When TmMn6Al6 (Imm2) is calculated with r2SCAN meta-GGA, the crystal density is 5.47 g/cm³, the energy above the lowest-energy combination of other phases is 36 meV per atom and the electronic DOS g(E$_F$) is 0.47 per eV per atom.
We ran r2SCAN meta-GGA on ScS2 (C2/m) and found that its total magnetic moment per atom is 0.0 μB/atom.
When cubic YRh$_2$Si (Fm$\bar{3}$m) is calculated with r2SCAN meta-GGA, the V/N is 16 A^3/atom.
We ran r²SCAN+rVV10 on orthorhombic Sr$_3$Al$_2$Sn$_2$ (Immm) and found that its total magnetic moment per atom is 0.0 μB/atom.